Simulation summary

Ag2Al13 in P-1 by DFT-r2SCAN -> N(EF) 0.35 per eV per atom
NiGeTe in Pmn21 by DFT-r2SCAN -> N(EF) 0.39 per eV per atom
Zr3Ti3Ge2Si in P-62m by DFT-r2SCAN -> N(EF) 0.53 per eV per atom
Sr5AgAu2 in I4/mcm by DFT-r2SCAN -> N(EF) 0.59 per eV per atom
LaMgIr in P-62m by DFT-r2SCAN -> N(EF) 0.53 per eV per atom
PtPb4 in P4/nbm by DFT-r2SCAN -> N(EF) 0.47 per eV per atom
Y6Rh2AuTe3 in C2/m by r2SCAN+rVV10 -> N(EF) 0.48 per eV per atom
ScAu2Sb in P4/mmm by DFT-r2SCAN -> N(EF) 0.41 per eV per atom
TiRuPtCu in Pmmm by DFT-r2SCAN -> N(EF) 0.69 per eV per atom
V3WIr6 in P21/m by DFT-r2SCAN -> N(EF) 0.62 per eV per atom
FeNi2 in C2/m by DFT-r2SCAN -> N(EF) 0.63 per eV per atom
TiNiPt3 in C2/m by DFT-r2SCAN -> N(EF) 0.75 per eV per atom
SrCuZn11 in C2/m by DFT-r2SCAN -> N(EF) 0.31 per eV per atom
YMn6Al6 in Imm2 by DFT-r2SCAN -> N(EF) 0.48 per eV per atom
La2Ag2In3 in Cmcm by DFT-r2SCAN -> N(EF) 0.87 per eV per atom
Ca2Pd2Cu in Fdd2 by DFT-r2SCAN -> N(EF) 0.36 per eV per atom